Calculated properties

## a-Na₂Si₂O₅, reaction Na-O + H2 → Na-H + H-O of one molecule with one Na-O bond, at one 2.41 Å bond picked for a low transition state, with the attacked Na bonded to 4 O, and the leaving O to 1 Si and 4 Na at angles of 76°, 89°, 112° and 137° to the bond
rev-vdW-DF2 on r2SCAN+rVV10 geometries results
remark: barely checked against measurements; a learned potential made the glass; other bonds change too; probably about 0.2 eV too low, to judge by coupled cluster on molecules; the search is unsure in glasses with a metal
transition-state energy (relative to the free gas and the empty glass): 1.54 eV

## α-cristobalite SiO₂(101) at 4.9 NH₂/nm², etch step (*O)3SiF + HCl(g) → (*O)2SiClF + *OH (HCl breaking the Si-O back bond), 1.63 nm² cell
RPBE//r2SCAN+rVV10 results
remark: r2SCAN+rVV10 missed its lab check on barriers; the surface is metastable, as it has a lower form
transition-state energy (relative to the separated reactants): 1.48 eV
reverse barrier: 0.38 eV

## a-Si₃N₄ (NH₂ areal density = 4.3 nm⁻², NH areal density = 4.3 nm⁻²), etch step (*N)2(*NH)Si(NH2) + HF(g) + HF(g) → (*N)2SiF(NH2)···*NH2 + HF(g) (HF adding across the Si-N back bond (to *NH), with a second HF as the proton's relay), at the Si that starts bonded to N at 1.71, N at 1.71, N at 1.81 and N at 1.85 Å, 1.16 nm² cell
r2SCAN+rVV10 results
remark: this method missed its lab check on barriers; a higher saddle may lie on the way; its edge-sharing tetrahedra may be unusually reactive; one patch of a glass that a learned potential made; one site of one small amorphous model; other bonds change too; the saddle covers only a later part of the step; the surface is metastable, as it has a lower form
transition-state energy (relative to the separated reactants): -0.78 eV

## a-GeSe₂, reaction Ge-Se + H2S → Ge-SH + H-Se of one molecule with one Ge-Se bond, at one 2.44 Å bond picked for a low transition state, with the attacked Ge bonded to 2 Se, and the leaving Se to 2 Ge at an angle of 94° to the bond
PBE0-D3(BJ) on r2SCAN+rVV10 geometries results
remark: barely checked against measurements; a learned potential made the glass; probably about 0.2 eV too low, to judge by coupled cluster on molecules; the attacked bond doesn't fully break
transition-state energy (relative to the free gas and the empty glass): 0.34 eV
activation barrier (from the molecule's lowest state beside the bond): 0.64 eV

## silicon-rich hydrogenated amorphous silicon nitride (SiN:H) with 13% H (modelled as Si52N56H16), reaction Si-H + H2 → Si-H + H2 of one molecule with one Si-H bond, at one 1.49 Å bond picked as typical, with the attacked Si bonded to 1 H, 1 N and 2 Si, and the leaving H to 1 Si
PBE0-D3(BJ) on r2SCAN+rVV10 geometries results
remark: barely checked against measurements; the glass is a bond-switching model; other bonds change too; probably about 0.2 eV too low, to judge by coupled cluster on molecules
transition-state energy (relative to the free gas and the empty glass): 2.43 eV
activation barrier (from the molecule's lowest state beside the bond): 2.16 eV

## Si(100)-(2×1) surface with every surface dimer terminated by one Cl per atom, etch step (*Si)2(*SiCl)SiCl + Cl(g) → (*Si)2SiCl2 + *SiCl• (Cl• breaking the Si-Si dimer bond; biaxially strained by -2%), 1.14 nm² cell
r2SCAN+rVV10 results
remark: this method missed its lab check on barriers; a barrierless path may exist; semilocal DFT tends to lower or remove radicals' barriers; the saddle may be that of another motion; without the halogen atom's spin-orbit coupling
transition-state energy (relative to the separated reactants): -0.25 eV

## Si₂₇C₁₈O₄₅H₅₄ model of porous organosilicate glass (SiCOH) with two methyls for every three silicon atoms, reaction Si-CH3 + CH3OH → Si-OCH3 + CH4 of one molecule with one Si-CH3 bond, lowest found in a search over such bonds
r2SCAN on r2SCAN+rVV10 geometries results
remark: barely checked against measurements; the glass is a bond-switching model; probably about 0.2 eV too low, to judge by coupled cluster on molecules
transition-state energy (relative to the free gas and the empty glass): 1.72 eV

## amorphous WO3, reaction W-O + HF → W-F + H-O of one molecule with one W-O bond, at one 1.94 Å bond picked as typical, with the attacked W bonded to 6 O, and the leaving O to 2 W at an angle of 121° to the bond
r2SCAN on r2SCAN+rVV10 geometries results
remark: barely checked against measurements; a learned potential made the glass; its cells are open ones, with large voids; probably about 0.2 eV too low, to judge by coupled cluster on molecules; the search is unsure in glasses with a metal; the attacked bond doesn't fully break
transition-state energy (relative to the free gas and the empty glass): 0.74 eV
activation barrier (from the molecule's lowest state beside the bond): 0.98 eV